Pb2Pd3As in R-3m by PET-MAD-S 1.6 (machine-learned potential) => formation energy from the elements -0.26 eV atom⁻¹
PdHfO3 in R-3 by r2SCAN => cell volume per atom 12.5 A^3/atom